Computed values

formula, space group, functional, remark, net magnetization [μB per atom]
CsBa5Ta3Nb3O18, "Pmm2, orthorhombic", DFT (r2SCAN), -, 0.0
MnCo5Ge2, P4/mmm, DFT (r2SCAN), -, 1.3
Ba15SrBi8Al8O48, "R3m, rhombohedral", DFT (r2SCAN), the magnetic order is undecided, 0.0
Nb7HTe2, "Imm2, orthorhombic", r2SCAN+rVV10, -, 0.0